r2SCAN run on clean, atomically flat fcc Cu(331), minimal surface repeat unit (remark: not checked against measurements) finished: electron band-switching probability on reflection = 0.00